Calculated properties

Calculations on KGaH4 in Pnma with r2SCAN meta-GGA yield a shear modulus of 7.3 GPa, a Young's modulus of 18.5 GPa, a Poisson ratio of 0.27, a density of 2.11 g/cm³, a hydrostatic bulk modulus of 13.2 GPa and a universal anisotropy index of 0.70.
With r2SCAN meta-GGA, we obtain for rhombohedral Ca₂Ni₁₅Zn₂ in R3̄m a site moments (Ca) of -0.05 μB.
Calculations on α-VO(TeO₃) with r2SCAN+U yield a magnetisation of 0.15 T.
Calculations on monoclinic HgFe₂Br₈ in C2/m with HSE06 hybrid DFT yield a theoretical band gap of 2.37 eV.
With r2SCAN+rVV10, we obtain for hexagonal BaAgBi in P6₃/mmc a colour CIELAB (L*) of 78, a colour CIELAB (a*) of -5, a colour CIELAB (b*) of 11 and a colour CIELAB (C*) of 12.
With r2SCAN+U+rVV10 shifted to the HSE06 gap, we obtain for hexagonal potassium nonachlorodimolybdate(III) (K₃Mo₂Cl₉) in P6₃/m a refractive index at 589 nm (across c) of 1.88 and a refractive index at 589 nm (along c) of 1.92.
Calculations on CaBiPuO6 in P-31c with r2SCAN meta-GGA yield a formation energy of -2.27 eV/atom.
Calculations on tetragonal La₂TaIr₃Si₄ in P4̄m2 with r2SCAN meta-GGA yield a states at the Fermi level per eV per atom of its element (La 5d) of 0.71, a states at the Fermi level per eV per atom of its element (La 4f) of 0.097, a states at the Fermi level per eV per atom of its element (Ta 5d) of 0.86, a states at the Fermi level per eV per atom of its element (Ir 5d) of 0.60 and a states at the Fermi level per eV per atom of its element (Si 3p) of 0.39.
Calculations on trigonal AgMgIrF₆ in P3̄1c with r2SCAN meta-GGA yield an elastic constant (C11) of 96.9 GPa, an elastic constant (C12) of 58.6 GPa, an elastic constant (C13) of 45.3 GPa, an elastic constant (C33) of 51.8 GPa, an elastic constant (C44) of 16.3 GPa and an elastic constant (C15) of 3.7 GPa.
Calculations on Sr3PdCu in P21/m with r2SCAN meta-GGA yield a volume of 33.3 Å³/atom.
With HSE06 hybrid DFT, we obtain for orthorhombic Fe₃Ta₂Se₈ in Pbam a theoretical band gap of 0.29 eV.
Calculations on tetragonal HfRu₄Zn₂Ge in P4/mmm with r2SCAN meta-GGA yield a permittivity at 633 nm (ε1) of 1.1 and a permittivity at 633 nm (ε2) of 13.
Calculations on Na3CoCr3Se8 in R-3m with r2SCAN meta-GGA yield a nearest neighbours (Co–Se) of 2.44 Å, a nearest neighbours (Cr–Se) of 2.53 Å and a nearest neighbours (Na–Se) of 2.96 Å.
Calculations on Ba3AuIn3Ge2 in P-62m with r2SCAN meta-GGA yield a colour CIELAB (L*) of 80, a colour CIELAB (a*) of 5, a colour CIELAB (b*) of -2 and a colour CIELAB (C*) of 5.
With r2SCAN meta-GGA, we obtain for cubic TaRhIrCu in F4̄3m a nearest neighbours (Ir–Cu) of 2.65 Å, a nearest neighbours (Rh–Cu) of 2.65 Å and a nearest neighbours (Ta–Rh) of 2.65 Å.
Calculations on PuFe2GeC in Cmcm with r2SCAN meta-GGA yield a states at the Fermi level per eV per atom of its element (Pu 6d) of 0.35, a states at the Fermi level per eV per atom of its element (Pu 5f) of 2.41, a states at the Fermi level per eV per atom of its element (Fe 3d) of 0.75, a states at the Fermi level per eV per atom of its element (Ge 4s) of 0.013, a states at the Fermi level per eV per atom of its element (Ge 4p) of 0.19 and a states at the Fermi level per eV per atom of its element (C 2p) of 0.13.
Calculations on monoclinic Nd(OH)Se in P2₁/m with r2SCAN meta-GGA yield a volume of 18.6 Å³/atom.
With r2SCAN+rVV10, we obtain for AgIn5S8 in P-42m a band centre from the valence band top (filled shells, S 3p) of -2.83 eV.
Calculations on rhombohedral BaMgCu₂ in R3̄m with r2SCAN meta-GGA yield a formation energy of -0.04 eV/atom.
With r2SCAN meta-GGA, we obtain for monoclinic LaGeS₃ in P2₁/c a shear modulus of 22.9 GPa, a Young's modulus of 59.2 GPa, a Poisson ratio of 0.29, a density of 4.24 g/cm³, a hydrostatic bulk modulus of 46.9 GPa and a universal anisotropy index of 0.40.
With r2SCAN meta-GGA, we obtain for orthorhombic lutetium orthovanadate (LuVO₄) in Cmcm a hole mass (along a) of 0.85 m_e, a hole mass (along b) of 3.7 m_e and a hole mass (along c) of 12 m_e.
With r2SCAN meta-GGA, we obtain for monoclinic NaCuTiSe₃ in P2₁/m a hole mass (along b) of 0.33 m_e, a hole mass (at 2° from [101]) of 1.6 m_e and a hole mass (at 10° from [10−1]) of 32 m_e.
With r2SCAN meta-GGA, we obtain for tetragonal Mg₂PdPt in I4/mmm a states at Fermi level with spin-orbit coupling of 0.23 per eV per atom.
Calculations on tetragonal Ca₃Ni₄Si₄N₃ in I4/mmm with r2SCAN meta-GGA (remark: metallic, and in good metals electrons carry most of the heat) yield a bulk over shear modulus of 2.15, a longitudinal sound speed of 6.99 km/s, a transverse sound speed of 3.74 km/s, a mean sound speed of 4.18 km/s, a Debye temperature of 519 K and a minimum lattice thermal conductivity of 1.4 W/(m K).